{"formula": "tetragonal LuOs₂Si₂(100) surface", "sg": "I4/mmm", "case": "d_slab = 6.2 Å", "xc": "r2SCAN meta-GGA", "average DOS within approximately ±0.2 eV of the Fermi level [states/eV per atom]": 0.693}
{"formula": "B2 FeRh", "sg": "Pm-3m", "xc": "DFT (PBEsol)", "average DOS within approximately ±0.2 eV of the Fermi level [states/eV per atom]": 1.010, "⟨vF⟩ [10⁵ m/s]": 3.033, "near-EF spin polarization [%]": -75.43, "largest single-site spin moment (m_max) [Bohr magnetons]": 3.104, "experimental value": "ordered moment 3.2 μB (CsCl type, for Fe, ferromagnetic phase, above transition, neutron diffraction)"}
{"formula": "trigonal Fe₂Si (diiron silicide)", "sg": "P-3m1", "case": "(10-10) surface plane, d_slab = 13.6 Å", "xc": "DFT-LDA", "average DOS within approximately ±0.2 eV of the Fermi level [states/eV per atom]": 0.775, "near-EF spin polarization [%]": 0.10, "largest single-site spin moment (m_max) [Bohr magnetons]": 2.545}
{"formula": "hexagonal ZrWC₂(11-20) surface", "sg": "P-6m2", "case": "d_slab = 6.1 Å", "xc": "WC", "remark": "doubtful", "average DOS within approximately ±0.2 eV of the Fermi level [states/eV per atom]": 0.360}
{"formula": "monoclinic ordered NiGe₀.₅Si₀.₅(010) surface", "sg": "P2₁/m", "case": "d_slab = 6.8 Å", "xc": "DFT (PBE)", "average DOS within approximately ±0.2 eV of the Fermi level [states/eV per atom]": 0.445}
{"formula": "trigonal CrGeTe₂(10-10) surface", "sg": "P-3m1", "case": "d_slab = 3.6 Å", "xc": "DFT-LDA", "average DOS within approximately ±0.2 eV of the Fermi level [states/eV per atom]": 0.575, "near-EF spin polarization [%]": 62.60, "largest single-site spin moment (m_max) [Bohr magnetons]": 4.195}
{"formula": "cubic CaCd₃(111) surface", "sg": "Pm-3m", "case": "d_slab = 13.2 Å", "xc": "DFT (PBEsol)", "remark": "doubtful", "average DOS within approximately ±0.2 eV of the Fermi level [states/eV per atom]": 0.519}
{"formula": "trigonal Zn₃SiSe", "sg": "P3m1", "case": "2D slab, number of layers: 2", "xc": "r²SCAN+rVV10", "average DOS within approximately ±0.2 eV of the Fermi level [states/eV per atom]": 0.184}
{"formula": "orthorhombic TiPtSi₂(010) surface", "sg": "Pmn2₁", "case": "d_slab = 10.9 Å", "xc": "DFT (PBE)", "average DOS within approximately ±0.2 eV of the Fermi level [states/eV per atom]": 0.541}
{"formula": "HfC (hafnium monocarbide)", "case": "(001)-oriented film, ~9 Å thick, outermost Hf replaced by Zr", "xc": "DFT (PBE)", "average DOS within approximately ±0.2 eV of the Fermi level [states/eV per atom]": 0.160}
{"formula": "tetragonal Ru₂PtNi(110) surface", "sg": "P4mm", "case": "d_slab = 3.8 Å", "xc": "r2SCAN meta-GGA", "average DOS within approximately ±0.2 eV of the Fermi level [states/eV per atom]": 1.431}
{"formula": "rhombohedral SnCdTe₂", "sg": "R-3m", "xc": "LDA (VWN)", "average DOS within approximately ±0.2 eV of the Fermi level [states/eV per atom]": 0.284, "⟨vF⟩ [10⁵ m/s]": 6.917}